DFT (r2SCAN) run on HfTiNbPt (P4mm) finished: Hf 5d projected DOS at the Fermi level (states/eV per Hf atom) = 0.61, Ti 3d projected DOS at the Fermi level (states/eV per Ti atom) = 0.95, Nb 4d projected DOS at the Fermi level (states/eV per Nb atom) = 0.93, Pt 5d projected DOS at the Fermi level (states/eV per Pt atom) = 0.18
DFT (r2SCAN) run on TlAu(IO3)4 (C2) finished: d_NN(I–O) = 1.80 Å, d_NN(Au–O) = 1.98 Å, d_NN(Tl–O) = 2.81 Å
hybrid DFT (HSE06) run on Co2MnV3P6O24 (#1) finished: calculated band gap = 1.61 eV
DFT (r2SCAN) run on Cr4Ga6Se15 (#8) finished: electron effective mass for density of states calculations = 7.0 mₑ, effective density of states at the conduction band edge at 300 K = 4.7e+20 cm^-3, spacing of the two lowest conduction bands in the spin channel of the CBM = 0.25 eV, energy separation to the opposite-spin conduction band minimum = 0.90 eV, hole mass = 2.0 mₑ, hole density-of-states effective mass = 1.4 mₑ
DFT (r2SCAN) run on La8Zn2Ge (C2/m) finished: elastic constant C46 = -1.9 GPa
DFT (r2SCAN) run on CdTaBF10 (#14) finished: electron m* (∥ b) = 23 mₑ, m_e* at 5° from [101] = 41 mₑ
DFT (r2SCAN) run on CoSbAs (#14) finished: average volume of cobalt atoms by Bader partitioning = 12.0 Å^3, average volume of antimony atoms by Bader partitioning = 21.7 Å^3, average volume of arsenic atoms by Bader partitioning = 18.9 Å^3
r2SCAN+rVV10 run on NpBa3S6 (#167) finished: electron effective mass for density of states calculations = 9.3 mₑ, effective density of states at the conduction band edge at 300 K = 7.1e+20 cm^-3, spacing of the two lowest conduction bands in the spin channel of the CBM = 0.00 eV, hole mass = 1.2 mₑ, hole density-of-states effective mass = 2.5 mₑ, effective DOS N_v (T = 300 K) = 9.9e+19 cm^-3
r2SCAN+rVV10 run on HfAc3K3S8 (#166) finished: V_zz at the K nucleus = -1.37 ×10²¹ V/m², potassium electric field gradient (EFG) asymmetry parameter = 0.58, K NQCC (absolute value) = 1.99 MHz, highest K NQR frequency = 1.05 MHz, V_zz at the Ac nucleus = 24.4 ×10²¹ V/m², actinium electric field gradient (EFG) asymmetry parameter = 0.30
DFT (r2SCAN) run on Tb2Li3SbS6 (#12) finished: splitting of the top two valence bands = 0.94 eV
hybrid DFT (HSE06) run on SnTiCsCl6 (#5) finished: calculated smallest valence-to-conduction band separation at the same k-point = 2.80 eV, calculated electronic band gap E_g with SOC included = 2.75 eV
DFT (r2SCAN) run on KLiPdF5 (C2/c) finished: Li NQCC (absolute value) = 0.070 MHz, highest Li NQR frequency = 0.036 MHz